## triclinic F5GaMg (P-1)
DFT-r2SCAN results
energy of formation: -3.26 eV per atom